Relaxed structures from a DFT study of C at the coincidence interface of Ir(111) with TiN(001)

They can include metastable forms and reference structures, such as a clean host or a free molecule. Learned potentials proposed many of the starting structures, and made any amorphous part.

A slab (CIr96N44Ti44), relaxed in r2SCAN with the first 38 atoms held:
185
Lattice="-2.7187 9.4178 0 -10.8748 0 0 0 0 32.82" pbc="T T F"
N -5.937 3.401 12.62
N -4.242 0.839 12.66
N -7.629 5.966 12.664
N -11.836 6.86 12.755
N -9.361 8.602 12.848
N -13.565 9.404 12.761
Ti -6.284 1.342 12.916
N -8.371 1.734 12.872
Ti -3.92 2.897 12.92
Ti -7.946 3.894 12.921
N -10.057 4.355 12.94
N -3.48 5.051 12.913
Ti -5.589 5.459 12.915
N -5.197 7.61 12.901
Ti -2.211 0.412 13.002
Ti -10.405 1.964 12.961
N -1.811 2.458 12.957
Ti -12.258 4.905 12.988
Ti -9.641 6.406 12.987
Ti -3.129 7.415 12.988
Ti -7.311 8.134 12.992
Ti -11.398 8.884 12.959
Ir -7.953 2.192 15.015
Ir -2.466 2.212 15.036
Ir -3.888 4.589 14.987
Ir -5.247 6.966 15.037
Ir -9.377 4.56 15.053
Ir -9.305 9.245 15.056
Ir -5.199 2.216 15.267
Ir -6.604 4.586 15.267
Ir -10.712 6.916 15.329
Ir -7.972 6.931 15.275
Ir -6.56 9.273 15.293
Ir -3.856 9.263 15.343
Ir -10.679 2.202 15.418
Ir -12.03 4.558 15.425
Ir -2.5 6.92 15.391
Ir -12.048 9.262 15.391
C -3.071 7.11 5.405
N -2.088 0.414 6.532
N -6.3 1.273 6.504
N -10.498 2.126 6.546
N -3.812 2.985 6.515
N -8.03 3.834 6.519
N -5.564 5.539 6.528
N -9.766 6.398 6.521
N -7.277 8.117 6.501
N -11.488 8.983 6.539
Ti -5.939 3.404 6.648
N -12.214 4.673 6.569
Ti -3.438 5.016 6.634
Ti -11.757 6.784 6.63
Ti -5.294 7.711 6.63
Ti -10.856 0.121 6.656
Ti -4.177 0.869 6.655
Ti -8.382 1.708 6.692
Ti -1.72 2.557 6.722
Ti -10.141 4.225 6.717
Ti -7.681 5.936 6.655
N -3.08 7.255 6.682
Ti -9.374 8.582 6.673
N -10.865 -0.001 8.643
N -4.195 0.84 8.614
N -5.926 3.409 8.597
Ti -5.536 5.567 8.639
N -7.652 5.972 8.615
N -11.841 6.827 8.641
Ti -3.081 7.255 8.621
Ti -7.301 8.115 8.646
N -9.387 8.547 8.647
Ti -2.093 0.388 8.67
Ti -6.299 1.26 8.65
N -8.396 1.696 8.663
Ti -10.495 2.132 8.724
N -1.72 2.551 8.709
Ti -3.824 2.978 8.666
Ti -8.026 3.844 8.663
N -10.128 4.268 8.701
Ti -12.23 4.709 8.717
N -3.448 5.107 8.677
Ti -9.74 6.414 8.669
N -5.199 7.694 8.654
Ti -11.491 8.952 8.663
Ti -4.185 0.819 10.707
Ti -8.389 1.71 10.736
Ti -5.921 3.407 10.678
Ti -7.659 5.991 10.712
Ti -9.364 8.57 10.719
N -2.1 0.399 10.816
N -6.307 1.268 10.762
Ti -1.733 2.543 10.837
N -3.816 2.983 10.778
N -8.036 3.837 10.777
Ti -10.128 4.269 10.808
Ti -3.447 5.108 10.795
N -5.54 5.547 10.768
N -9.75 6.42 10.797
Ti -11.837 6.848 10.758
N -3.093 7.258 10.803
Ti -5.199 7.667 10.767
N -7.275 8.112 10.782
N -11.472 8.981 10.797
Ti -2.729 9.41 10.754
N -10.502 2.128 10.851
N -12.223 4.688 10.862
Ir -6.647 1.39 17.388
Ir -8.016 3.747 17.401
Ir -5.256 3.779 17.438
Ir -3.899 1.442 17.46
Ir -1.196 1.41 17.539
Ir -2.565 3.759 17.489
Ir -9.368 6.103 17.484
Ir -6.616 6.119 17.453
Ir -3.928 6.128 17.463
Ir -10.706 8.484 17.534
Ir -7.994 8.464 17.47
Ir -5.262 8.493 17.496
Ir -9.34 1.421 17.556
Ir -10.693 3.766 17.576
Ir -12.056 6.106 17.588
Ir -2.543 8.458 17.579
Ir -10.703 0.628 19.729
Ir -7.972 0.631 19.715
Ir -5.27 0.631 19.658
Ir -2.565 0.63 19.71
Ir -9.327 2.984 19.738
Ir -6.627 2.978 19.653
Ir -3.924 2.984 19.695
Ir -1.201 2.98 19.717
Ir -7.98 5.33 19.666
Ir -5.277 5.332 19.681
Ir -2.571 5.331 19.715
Ir -12.054 7.689 19.743
Ir -9.335 7.69 19.702
Ir -6.63 7.693 19.677
Ir -3.929 7.685 19.715
Ir -10.689 5.335 19.75
Ir -10.707 2.203 21.941
Ir -7.979 2.199 21.934
Ir -5.273 2.2 21.923
Ir -2.556 2.197 21.925
Ir -6.626 4.547 21.927
Ir -12.068 4.555 21.942
Ir -9.338 4.553 21.941
Ir -3.917 4.551 21.927
Ir -10.7 6.908 21.948
Ir -7.985 6.899 21.932
Ir -5.277 6.905 21.921
Ir -2.55 6.902 21.937
Ir -12.062 9.266 21.941
Ir -9.338 9.26 21.927
Ir -6.634 9.263 21.922
Ir -3.911 9.258 21.931
Ir -9.345 1.412 24.144
Ir -6.627 1.409 24.139
Ir -3.916 1.41 24.134
Ir -1.196 1.412 24.134
Ir -10.707 3.766 24.143
Ir -7.984 3.764 24.147
Ir -5.273 3.762 24.143
Ir -2.557 3.765 24.14
Ir -12.069 6.121 24.147
Ir -9.343 6.119 24.15
Ir -6.63 6.116 24.136
Ir -3.917 6.119 24.139
Ir -10.703 8.477 24.145
Ir -7.989 8.472 24.136
Ir -5.277 8.473 24.134
Ir -2.554 8.475 24.135
Ir -10.712 0.626 26.307
Ir -7.989 0.626 26.315
Ir -5.272 0.619 26.313
Ir -2.555 0.626 26.306
Ir -9.349 2.98 26.315
Ir -6.631 2.975 26.318
Ir -3.915 2.976 26.311
Ir -1.196 2.979 26.309
Ir -10.71 5.334 26.313
Ir -7.989 5.332 26.317
Ir -5.273 5.33 26.311
Ir -2.554 5.336 26.311
Ir -12.071 7.69 26.309
Ir -9.347 7.689 26.316
Ir -6.632 7.683 26.309
Ir -3.916 7.691 26.306
